| Formula | Method | Volume per atom [Å³ per atom] |
|---|---|---|
| kesterite-type ZnCu2GeS4 | revPBE | 19.6 |